Calculated properties

InTe2Se [P2_1/c, No. 14] by r2SCAN+rVV10 => shear modulus 13 GPa, Young's modulus 32 GPa
K2AgVS4 [Fddd, No. 70] by r2SCAN+rVV10 => density 2.99 g/cc, formation energy ΔEcp relative to the most competing phases -12 meV per atom, cohesive energy 3.89 eV atom⁻¹
Mn5Si2 [P4_12_12, No. 92] by r2SCAN meta-GGA (remark: the magnetic order is undecided) => maximum local moment m_max 3.56 μ_B, Js 0.13 T, Fermi-level spin polarization magnitude 5 %
HfNb5C6 [C2/m], dilute O solute by r2SCAN meta-GGA => E_sol(O_C) -3.36 eV, enthalpy of solution of O substituting for C at the solubility limit 1.22 eV, ΔV per O-for-C substitution 1.3 Å3
Zn4Ta2O9 [P-3c1, No. 165], In_{Zn} by r2SCAN, against HSE06's band edges => donor ionization energy ΔED from the conduction band edge 0.15 eV, acceptor CTL w.r.t. VBM 4.67 eV, distance of the deepest charge transition level from the closer band edge 0.15 eV
Ca3LaP3 [P2_13, No. 198] by r2SCAN meta-GGA => K0 54 GPa
Ag8HfGe3Se4S8 [Cm, No. 8] by r2SCANh => calculated E_gap with SO coupling 1.53 eV, density 5.30 g/cc, formation energy ΔEcp relative to the most competing phases 59 meV per atom
SrAlSiN3 [P21] by HSE06+D3 => calculated lowest direct bandgap 4.79 eV, calculated E_gap with SO coupling 4.63 eV, density 4.31 g/cc, formation energy ΔEcp relative to the most competing phases -5 meV per atom; vs measured: SrAlSiN3 (orthorhombic, Cmc21): density = 4.145 g/cm³ (calculated from X-ray cell)